DFT results

- Pd$_{5}$Pt(100) slab in C2/m, #12, thickness t = 4.5 Å: r2SCAN+SOC (remark: doubtful: it includes the strain energy of another functional's geometry) surface energy σ 1.58 J m-2
- Cr$_{2}$GaSe$_{8}$V$_{2}$ in Imm2, #44: vdW-DF-C09 DOS near E$_{F}$ (about ±0.4 eV) 0.351 states/eV per atom, spin polarisation in the vicinity of the Fermi level 80.79 %, largest atomic spin magnetic moment 2.873 μ_B
- Nb$_{2}$VW$_{9}$ in Immm, #71: PET-OMAD-S (machine-learned potential) volume 15.7 Å³ per atom
- Cd2Zn6S5Te3 in P3m1, In substituting for Zn (site 5 of 6), 1 in 18: BEEF-vdW theoretical E$_{gap}$ (HOMO-LUMO) 0.000 eV